formula & system & method & remark & result \\
\hline
silicon-rich hydrogenated amorphous silicon nitride (SiN:H) with 13% H (modelled as Si52N56H16) & reaction Si-H + HCl → Si-Cl + H2 of one molecule with one Si-H bond, at one 1.49 Å bond picked as typical, with the attacked Si bonded to 1 H, 1 N and 2 Si, and the leaving H to 1 Si & r2SCAN+rVV10 & barely checked against measurements; the glass is a bond-switching model; probably about 0.2 eV too low, to judge by coupled cluster on molecules & TS energy (relative to the isolated molecule and bare glass) 1.36 eV; ΔE‡ relative to the molecule's lowest minimum beside the bond 1.46 eV \\
GeSe with an amorphous structure & reaction Ge-Ge + CH3OH → Ge-OCH3 + H-Ge of one molecule with one Ge-Ge bond, for one 2.52 Å Ge–Ge bond giving a low transition state and a low product, where the attacked Ge has 3 Se and 1 Ge nearest neighbours and the leaving Ge has 2 Se and 2 Ge at 96°, 102° and 140° to the bond & r2SCAN on r2SCAN+rVV10 geometries & barely checked against measurements; a learned potential made the glass; other bonds change too; probably about 0.2 eV too low, to judge by coupled cluster on molecules; a higher saddle may lie on the way & TS energy (relative to the isolated molecule and bare glass) 1.63 eV; ΔE‡ relative to the molecule's lowest minimum beside the bond 1.26 eV \\
bare Mo(110) surface & reaction RuCp2 → Ru(C5H5)* + C5H5* (dissociative adsorption), slab model with a 1.12 nm² lateral cell & RPBE//r2SCAN+rVV10 & r2SCAN+rVV10 missed its lab check on barriers; a higher saddle may lie on the way; a lower path may exist; the saddle covers only a later part of the step & apparent barrier referenced to separated reactants -0.06 eV \\
amorphous Si$_{2}$N$_{2}$O with surface concentrations [NH$_{2}$] = 1.7 nm⁻², [OH] = 3.4 nm⁻² and [NH] = 3.4 nm⁻² & etch step (*N)(*O)2Si(NH2) + HF(g) + NH3(g) → (*N)(*O)SiF(NH2) + *OH + NH3(g) (HF breaking the Si-O back bond, with NH3 as the proton's relay), reacting Si: initial d(Si-O) = 1.63, 1.64 Å, d(Si-N) = 1.71, 1.72 Å, 1.63 Å bond broken, 1.18 nm² supercell & HSE06-D3(BJ)//r2SCAN+rVV10 & r2SCAN+rVV10 missed its lab check on barriers; a higher saddle may lie on the way; its edge-sharing tetrahedra may be unusually reactive; one patch of a glass that a learned potential made; one site of one small amorphous model; the saddle covers only a later part of the step; the surface is metastable, as it has a lower form & ΔE‡ measured from the separated reactants -0.43 eV \\